Computed values

| Compound | Symmetry | Case | Theory | Remark | Result |
|---|---|---|---|---|---|
| Ru | No. 194 | ordered alloy with Zn substituting for 1 of 16 Ru atoms, neutral Ru15Zn cell of symmetry P-6m2, in tension along [0001], other stresses relaxed | r2SCAN meta-GGA | run without spin, though a magnetic state lies lower at the highest stress | interatomic distance for the most elongated Ru–Ru neighbor pair under 12.5% tensile strain 3.026 Å; interatomic distance for the most elongated Ru–Ru neighbor pair under 15% tensile strain 3.113 Å; interatomic distance for the most elongated Ru–Ru neighbor pair under 17.5% tensile strain 3.201 Å |
| B-for-Si substitution at the commensurate tetragonal MoSi2(110)/bcc Ta(110) interface | - | one solute atom per 1.06 nm², matched at 3:7 surface cells, rotated by 24.7°, Ta strained by 1.4% and -3.1% | r2SCAN meta-GGA | not checked against measurements; an idealized interface, with no sites tried inside the Ta; the conductor would break within itself first | surface segregation energy of a substitutional solute from bulk MoSi2 onto the MoSi2 fracture surface (< 0 when bound) -0.40 eV |